Computed values

CsCl-type ScAl by LAK => D(E) averaged from about 0.4 eV below to about 0.4 eV above EF 0.413 states/eV per atom